Q: What does r²SCAN on r²SCAN+rVV10 geometries give for a surface Ru atom (bonded to 9 Ru, and to N of the adsorbate; 1.2 Å below the adsorbate-free surface's top heavy atom) beside intact adsorbed BuNH2 on (2×2)-O_hcp/Ru(0001) at θ_O = 0.25 (0.99 nm⁻² coverage)?
A: The Bader charge of Ru (ground state) is 0.14 e and the Bader charge of Ru (with the core hole, counting its charge) is -0.16 e.